HSE06-D3(BJ)//r2SCAN+rVV10 predicts that the etch step (*Si)3SiH + NF2(g) → (*Si)3Si• + NHF2(g) (NF2• taking H) on hydrogen-terminated silicon (111) with one Si-H bond per top-layer atom (periodic slab with a lateral area of 1.15 nm²) (remark: its k-points omit Γ, so the gap may be too wide) has a calculated band gap of the thin slab before the reaction step, including surface states of 1.85 eV, a vacuum-referenced highest occupied eigenvalue of the slab prior to the step of -5.27 eV, an E_LUMO − E_vac of the slab before reaction of -3.42 eV, a calculated E_g of the thin slab at the TS, surface states included of 1.26 eV, a calculated HOMO–LUMO gap of the thin slab after the step (including surface states, any gaseous product removed) of 1.50 eV and a top of the slab's occupied states relative to vacuum at the end of the step, with any evolved gas removed of -5.30 eV.
HSE06-D3(BJ)//r2SCAN+rVV10 predicts that the etch step (*O)2SiF2 + HF(g) + HF(g) → (*O)SiF3 + *OH + HF(g) (HF breaking the Si-O back bond, with a second HF as the proton's relay; once the site has reacted with 1 HF) on amorphous SiO2 with 4.1 × 10¹⁴ F atoms/cm² (central Si with r(Si–F) = 1.56, 1.57 Å and r(Si–O) = 1.60, 1.60 Å before reaction, scissile bond 1.60 Å, A_cell = 1.45 nm²) (remark: one edge is a state of the slab's back; one patch of a glass that a learned potential made; one site of one small amorphous model; the surface is metastable, as it has a lower form) has a calculated band gap of the thin slab before the reaction step, including surface states of 7.67 eV, a vacuum-referenced highest occupied eigenvalue of the slab prior to the step of -9.83 eV, an E_LUMO − E_vac of the slab before reaction of -2.16 eV, a calculated E_g of the thin slab at the TS, surface states included of 7.67 eV, a calculated HOMO–LUMO gap of the thin slab after the step (including surface states, any gaseous product removed) of 7.71 eV and a top of the slab's occupied states relative to vacuum at the end of the step, with any evolved gas removed of -9.67 eV.